Formula & Space group & System & Method & Lowest zone-centre optic mode frequency (negative when imaginary) [1/cm] \\
\hline
TiSeTe & C2/m, #12 & at the lattice parameters of HfSeTe & r²SCAN+rVV10 & 73.41 \\